| formula | symmetry | system | functional | remark | result |
|---|---|---|---|---|---|
| O atom in an interstitial position near the boundary between monoclinic ZrO2(001) and amorphous SiO2 | - | 2.4 Å into the monoclinic ZrO2 from interface 1, bonded to 1 O at charge +2, bonded to 1 Si + 1 Zr at charge -2 | HISS | one site in one model; a metastable level in HSE06; the defect moves or rebonds away from this site; the same calculation in HSE06 missed its lab check | E(+1/0) − Ev, m-ZrO2 1.66 eV; E(0/-1) − Ev, m-ZrO2 3.05 eV; E(-1/-2) − Ev, m-ZrO2 2.49 eV |
| OH-terminated α-cristobalite SiO2(101) with 4.9 single Si-OH groups per nm² | - | band of the bend of OH bonded to Si (mixed with the Si-O stretch of OH bonded to Si; motion of the slab's own bonds; the higher in wavenumber of 2 such; 2 modes per cell) at the reacting site after the step Y-O-H* + HfCl4 → Y-O-HfCl3* + HCl (earlier: YCp3 binds at O-H and loses Cp as CpH, then H2O replaces the grafted group's Cp with OH, releasing CpH (twice)), cell area 1.6 nm² | r2SCAN+rVV10 | not checked against measurements; one OH had gained or lost an atom beforehand, which the equation doesn't show; the product may have lower forms | IR band intensity per simulation cell (electric field along the surface normal) 53 km/mol |
| baddeleyite (zirconium dioxide) | - | Sc at the Zr position neighboring Si at the Zr position, charge -1, C1 symmetry, local vibrational mode: the 2nd highest of 3 | r²SCAN | its lab check passed, but had no case like this | ²⁸Si→³⁰Si isotope shift of the harmonic frequency for the defect's Si atom -3.2 cm-1 |
| Ti2AlN | P63/mmc | Ag at the Ti position | r²SCAN | not checked against measurements | dissolution energy of Ag with elemental bulk Ag and Ti as reference states 3.39 eV |
| C diffusion away from the bulk at the Al-terminated NiAl(100) surface | - | 1.5 C atoms/nm², from the lowest-energy site at a depth of 2.15–4.3 Å to the lowest-energy site within 2.15 Å below the surface | BEEF-vdW on rescaled rev-vdW-DF2 geometries | not checked against measurements; not the effective barrier, as the route passes a lower minimum that would trap the atom | energy of the saddle point relative to the starting site, without zero-point energy 0.06 eV |
| nitrogen substituting for oxygen in amorphous indium gallium zinc oxide (In:Ga:Zn = 2:3:1) | - | charge +1, as N bonded to an O, with O bonded to Ga at 1.89 Å, Zn at 2.09 Å, and N bonded to In at 2.14 Å, In at 2.16 Å, In at 2.20 Å | r²SCAN | a learned potential made the glass | O–N bond length 1.480 Å; maximum harmonic wavenumber ν̃_max of the defect atoms, host held fixed 856 cm-1; net charge on that O (Bader partitioning) -0.88 e; net charge on that N (Bader partitioning) -0.86 e |
| hydroxylated monoclinic HfO2(-111), with 2.3 terminal OH and 2.3 bridging OH per nm² | - | band of the O-H stretch of hydrogen-bonded OH bonded to two Hf (one mode per cell) at the reacting site before the step OH* + MeSO3H → O3SMe* + H2O, 1.3 nm² cell | GGA-PBEsol | not checked against measurements | IR band intensity per simulation cell (electric field along the surface normal) 47 km/mol |
| α-PdCl2(110) | - | reaction Pd(PEt3)2* + 2 Cl* → Pd vacancy + PdCl2(PEt3)2(g) at a top Pd atom (originally bonded to 4 Cl), 1.55 nm² cell | rev-vdW-DF2//r2SCAN+rVV10 | not checked against measurements | desorption energy of the volatile etch product 2.95 eV |
| amorphous In-Ga-Zn oxide (In:Ga:Zn = 3:2:1) | - | Zn atom (bonded to 4 O; 3.90 Å from the defect) at an O vacancy holding one H (charge -1; as H on metal; the missing O was bonded to 1 In, 1 Ga and 1 Zn; nearest metals Zn at 1.9 Å, Ga at 1.9 Å, In at 2.2 Å, Ga at 3.2 Å and In at 3.7 Å) | HSE06 on r2SCAN geometries | such values missed their lab check; a learned potential made the glass; metals trap two of the electrons, and in HSE06 such forms are almost never as stable as charge +1 | electric quadrupole interaction constant C_Q(⁶⁷Zn) 20.3 MHz |
| bare ruthenium (0001) substrate | - | band of the rock of CH3 bonded to three Ru (the higher in wavenumber of 2 such; one mode per cell) at the reacting site after the step OMe* → O* + CH3* (earlier: OMe is adsorbed alone), cell area 1.0 nm² | rev-vdW-DF2 | such values missed their lab check in r2SCAN+rVV10; the product may have lower forms | harmonic frequency 464 cm-1 |
| lone Ru adatom on a single pseudomorphic Ru layer supported on W(110) | - | - | GGA-PBEsol | the same calculation in r2SCAN+rVV10 missed its lab check on metal adatoms; the clean slab's structure differs between functionals; the added element's arrangement is assumed | Ead, free-atom reference (negative for exothermic adsorption) -6.400 eV |
| aluminum nitride | - | Ca at the Al position neighboring a H interstitial, charge +1, C1 symmetry, atom: the defect's H, with 1 N as neighbours | r²SCAN | - | Einstein wavenumber ν̃_E in the stiffest direction with the remaining atoms held fixed 3237 cm-1; ν̃_E (intermediate-stiffness axis, all other atoms fixed) 1017 cm-1; Einstein wavenumber along the softest principal axis (all other atoms fixed) 959 cm-1 |
| the reaction 3 Al(CH3CH(CH2)CH3)3(g) + Zr(N(CH3)2)3Cp(g) → ZrAl3(s) + 7/6 CH3CH(CH3)CH3(g) + 47/6 CH3C(CH2)CH3(g) + 3 CH3NCH2(g) + 5/3 CH3CCH(g) + 4 H2(g) | - | - | RPBE//rev-vdW-DF2 | this method missed its lab check, putting depositions too far uphill | ZPE-uncorrected reaction energy (electronic energies only) 7.51 eV; ΔG at 200 °C with each gas at 1 bar -3.81 eV; ΔG at 300 °C with each gas at 1 bar -5.85 eV; ΔG at 400 °C with each gas at 1 bar -7.90 eV |
| MFM capacitor at V = 0 (film: Pca21 ZrO2 (001), both electrodes: TiN (111) with Ti termination) | - | 8 cation planes thick, rock-salt TiN strained to fit the film, abrupt single-domain model, polarization counted from cubic fluorite, with 1/2 O added for each outermost cation at its top interface, at the top electrode | PBEsol on r2SCAN+rVV10 geometries | the same calculation in r2SCAN+rVV10 missed its lab check; a band edge is near the Fermi level in r2SCAN+rVV10, so carriers may spill into the film; electrons in the film probably pin an interface's barrier; includes any change in the interface's bonding | change in electron Schottky barrier height on polarization reversal (P away from minus toward the electrode) 0.17 eV |
| amorphous In-Zn oxide (In:Zn = 1:1) | - | In atom (bonded to 4 O; to 5 O without the defect; 2.65 Å from the defect) at an O vacancy (charge 0; the missing O was bonded to 3 In; nearest metals In at 2.0 Å, In at 2.3 Å, In at 2.6 Å, Zn at 3.2 Å and Zn at 3.3 Å) | r²SCAN | not checked against measurements; a learned potential made the glass; it may ionize in a larger cell; with the core hole its sign may differ | In 1s XPS binding energy shift (initial-state approximation) referenced to the mean of all In sites in the defect-free film 0.34 eV; initial-state indium 1s core-electron binding energy minus that of the same atom without the defect 0.56 eV |
| otherwise H-covered Ge(001)-2×1 | - | reaction H* + Br* → HBr(g) (recombinative desorption) at neighbouring atoms of two dimers in one row (Ge-H and Sn-Br), 2.56 nm² cell | r2SCAN+rVV10 | not checked against measurements | reaction energy to the separated products 2.36 eV; ΔEr to the adsorbed product state, prior to desorption 2.14 eV; desorption energy of the volatile product 0.22 eV |
| rutile magnesium fluoride | P42/mnm | vanadium at the Mg position | HSE | - | nearest-neighbour V–F distance, charge state +2 1.80 Å; V off-site displacement, q = +2 0.00 Å; nearest-neighbour V–F distance, charge state +1 1.92 Å; V off-site displacement, q = +1 0.00 Å; nearest-neighbour V–F distance, charge state 0 2.04 Å; V off-site displacement, q = 0 0.00 Å |
| gaseous c-C4F8O | - | name: octafluorotetrahydrofuran | binary-encounter-Bethe (BEB) theory on G0W0 levels//ωB97X-D3(BJ) | not checked against measurements | total cross section for ionization by electron impact at 15 eV 0.102 Å²; total cross section for ionization by electron impact at 20 eV 1.51 Å²; total cross section for ionization by electron impact at 30 eV 6.09 Å²; total cross section for ionization by electron impact at 50 eV 11.8 Å²; total cross section for ionization by electron impact at 70 eV 14.4 Å²; total cross section for ionization by electron impact at 100 eV 15.7 Å² |
| encounter complex of the gas-phase protolysis VOCl3 + HN(CH3)2 → VO(N(CH3)2)Cl2 + HCl | - | singlet spin state | PW6B95-D3(BJ)//ωB97X-D3(BJ) | not checked against measurements | H − H(separated reactants) at 298 K -76.5 kJ/mol |
| P42/nmc-phase Hf0.5Zr0.5O2 whose cation sites are 12.5% Gd and whose anion sites are 6.25% F | - | unstressed, disorder represented by a single Hf14Zr14Gd4O60F4 quasirandom cell | r2SCAN+rVV10 | - | effective coordination number around O 3.4; mean bond length around O 2.162 Å; effective coordination number around F 2.6; mean bond length around F 2.209 Å |
| copper dialuminide | I4/mcm | W_Al + O_i defect complex, θ phase, supercell of 96 sites, pair separation 3.59 Å, 1 common host neighbour, O coordinated by 4 Al | r²SCAN | not checked against measurements; the interaction reaches far, so further shells and periodic images may matter | Eb (positive if bound) 0.212 eV |
| unsupported (0001) nanosheet of 7 cation layers taken from the wurtzite polymorph of AlN (P6_3mc) | - | 2×2 supercell, 3 OH⁻ added on the face P points toward and 3 H⁺ on the opposite face, 1 substitutional Ga_Al per 33 Å² in the middle layers | LDA on r2SCAN+rVV10 geometries | not checked against measurements; sensitive to the arrangement of H; its sign can depend on which middle layer the dopants took | doping-induced change in the vacuum level difference (positive polar surface minus negative polar surface) -0.08 eV |
| InSb (F-43m) with Be on 1.56% of the In sites (2.3×10²⁰ cm⁻³) | - | periodic array of neutral dopants, at the undoped r2SCAN+rVV10 lattice, no spin-orbit coupling | TASK on r2SCAN geometries | the same calculation in HSE06 missed its lab check | upward shift of the absorption onset energy 0.283 eV; hole optical mass 0.357 mₑ; plasma energy Ep without background dielectric screening 0.932 eV |
| amorphous InGaZnO4 of low density (4.75 g/cm³) | - | O atom (neighbours Ga at 1.85 Å (which has 4 O), In at 2.10 Å (6 O), In at 2.18 Å (3 O); 3.72 Å from the defect) at an O vacancy holding one H (charge 0; as H on metal; the missing O was bonded to 1 In, 1 Ga and 1 Zn; nearest metals In at 2.1 Å, Zn at 2.1 Å, Ga at 3.0 Å, Ga at 3.5 Å and Zn at 3.7 Å) | HSE06 on r2SCAN geometries | not checked against measurements; a learned potential made the glass; this form is never the stable one in HSE06 | A_iso(¹⁷O) -72.9 MHz; principal value of A(¹⁷O) with the smallest magnitude -62.2 MHz; principal ¹⁷O hyperfine coupling constant of intermediate magnitude -62.7 MHz; ¹⁷O hyperfine tensor eigenvalue of greatest magnitude -93.8 MHz |